compound	case	theory	result
gaseous SiCl3(NC4H8)	NC4H8: pyrrolidino	PBE0-D3(BJ)	shortest Si-Cl distance (centre to ligand) 2.035 Å; longest Si-Cl distance (centre to ligand) 2.048 Å; Si-N distance (centre to ligand) 1.680 Å; intrinsic atomic orbital charge on the central Si 1.24 e; Bader charge on the central Si 3.01 e
gaseous SiCl3(NHEt)	-	PBE0-D3(BJ)	shortest Si-Cl distance (centre to ligand) 2.033 Å; longest Si-Cl distance (centre to ligand) 2.045 Å; Si-N distance (centre to ligand) 1.676 Å; intrinsic atomic orbital charge on the central Si 1.24 e; Bader charge on the central Si 3.02 e
gaseous SiCl4⁺	doublet, cation of: silicon tetrachloride	ωB97X-D3(BJ)	shortest Si-Cl distance (center to ligand) 1.961 Å; longest Si-Cl distance (center to ligand) 2.084 Å; smallest Cl-Si-Cl angle 79 degrees; largest Cl-Si-Cl angle 118 degrees
gaseous SiCl3(NH3)⁻	singlet, in loosely held pieces, anion of: amminetrichlorosilicon	ωB97X-D3(BJ)	shortest Si-Cl distance 2.191 Å; Si-N distance 4.224 Å
gaseous SiCl2(OSiH3)	name: dichloro(siloxo)silicon	ωB97X-D3(BJ)	shortest Si-Cl distance (center to ligand) 2.046 Å; longest Si-Cl distance (center to ligand) 2.057 Å; Si-O distance (center to ligand) 1.618 Å; Cl-Si-Cl angle (at the central atom) 109 degrees; Cl-Si-O angle (at the central atom) 109 degrees
gaseous SiCl2(OSiH3)⁻	singlet, anion of: dichloro(siloxo)silicon	ωB97X-D3(BJ)	shortest Si-Cl distance (center to ligand) 2.225 Å; longest Si-Cl distance (center to ligand) 2.239 Å; Si-O distance (center to ligand) 1.698 Å; Cl-Si-Cl angle (at the central atom) 96 degrees; smallest Cl-Si-O angle (at the central atom) 96 degrees; largest Cl-Si-O angle (at the central atom) 97 degrees
gaseous SiCl3(OH)	name: trichloro(hydroxy)silane	ωB97X-D3(BJ)	shortest Si-Cl distance (center to ligand) 2.014 Å; longest Si-Cl distance (center to ligand) 2.028 Å; Si-O distance 1.619 Å; smallest Cl-Si-Cl angle 108 degrees; largest Cl-Si-Cl angle 110 degrees; smallest Cl-Si-O angle 107 degrees
gaseous SiCl3(OCH2CF3)⁺	doublet, cation of: trichloro(2,2,2-trifluoroethoxy)silane	ωB97X-D3(BJ)	shortest Si-Cl distance (center to ligand) 1.984 Å; longest Si-Cl distance (center to ligand) 1.998 Å; Si-O distance 1.748 Å; smallest Cl-Si-Cl angle 113 degrees; largest Cl-Si-Cl angle 115 degrees; smallest Cl-Si-O angle 103 degrees
gaseous SiCl3(NiPr2)⁻	doublet, anion of: trichloro(diisopropylamino)silane	ωB97X-D3(BJ)	shortest Si-Cl distance (center to ligand) 2.130 Å; longest Si-Cl distance (center to ligand) 2.305 Å; Si-N distance 1.741 Å; smallest Cl-Si-Cl angle 95 degrees; largest Cl-Si-Cl angle 152 degrees; smallest Cl-Si-N angle 100 degrees
gaseous SiCl2(NCMe)⁻	doublet, in loosely held pieces, anion of: (acetonitrile)dichlorosilicon	ωB97X-D3(BJ)	shortest Si-Cl distance 2.211 Å; Si-N distance 6.221 Å
gaseous SiCl3(NMe2)	name: trichloro(dimethylamino)silane	ωB97X-D3(BJ)	shortest Si-Cl distance (center to ligand) 2.031 Å; longest Si-Cl distance (center to ligand) 2.044 Å; Si-N distance 1.684 Å; smallest Cl-Si-Cl angle 107 degrees; largest Cl-Si-Cl angle 109 degrees; smallest Cl-Si-N angle 110 degrees
gaseous SiCl3(NH2)⁺	doublet, cation of: aminotrichlorosilane	ωB97X-D3(BJ)	shortest Si-Cl distance (center to ligand) 1.978 Å; longest Si-Cl distance (center to ligand) 1.992 Å; Si-N distance 1.843 Å; smallest Cl-Si-Cl angle 115 degrees; largest Cl-Si-Cl angle 116 degrees; smallest Cl-Si-N angle 97 degrees